DFT results

Ta3Al2N (space group No. 213) was studied in GGA-PBEsol, where its volume equals 14.2 Å³/atom.
Within r2SCAN+rVV10, the (11-20) K2Ga4O7 surface (space group No. 162) is found to have a surface energy of 1.21 J/m2.
GdV3O9 (space group No. 15) was studied in r2SCAN+rVV10 (remark: the magnetic order is undecided), where its largest atomic moment equals 6.85 μB, its magnetisation equals 0.34 T and its lead of parallel spins over the best other order equals 0.0 meV per magnetic atom.
Ca3Ga3NbSi2O14 (space group P321) was studied in HSE, where its calculated band gap equals 5.32 eV.
Within the study of a defect (r2SCAN+rVV10, against HSE06's band edges), a Te vacancy (V(Te)) in InGa2Te3 (space group No. 12) is found to have a defect's formation energy in mid-gap, under the growth that favours it of 1.28 eV.
Within r²SCAN, K2AgVS4 (space group No. 70) is found to have a calculated band gap of 1.54 eV.
Within r²SCAN, the (10-17) Hf2Ta2C3 surface (space group No. 166) is found to have a work function of 4.04 eV.
RbAgO2 (space group No. 63) was studied in r²SCAN, where its depth of the self-trapped hole's level equals 0.49 eV, its hole self-trapping energy equals 0.12 eV and its depth of the level of a hole self-trapped on O equals 0.49 eV.
Si3C (space group No. 115) was studied in r2SCAN+rVV10, where its shear modulus equals 94 GPa and its Young's modulus equals 228 GPa.
BiSb3Se6 (space group No. 160) was studied in HSE, where its calculated least direct gap equals 0.67 eV and its calculated band gap with spin-orbit coupling equals 0.39 eV.
Within the study of doping limits (r2SCAN, against HSE06's band edges), langasite-type Ba3Zn3(TeO6)(PO4)2 is found to have a n-type doping limit below the conduction-band bottom of 1.35 eV.
Within r²SCAN, ErCoC2 (space group No. 38) is found to have a bulk modulus of 188 GPa.
Within r²SCAN, LiBi (space group P4/mmm) is found to have a magnetic moment of 0.00 μB/atom.
Within r2SCAN+rVV10, α-CoSn3 is found to have a formation energy of 0.04 eV/atom.
stannite Ag2CdGeSe4 (space group No. 121) was studied in HSE, where its calculated least direct gap equals 0.87 eV and its calculated band gap with spin-orbit coupling equals 0.78 eV.
Within r²SCAN, L12 TiRh3 is found to have an elongation of the equilibrium shape of 1, a flatness of the equilibrium shape of 1, a share of the equilibrium shape on its main form of face of 38 %, a mean surface energy of the equilibrium shape of 2.489 J/m², a formation energy of a 5 nm particle of -0.403 eV per atom and a sphericity of the equilibrium shape of 0.97.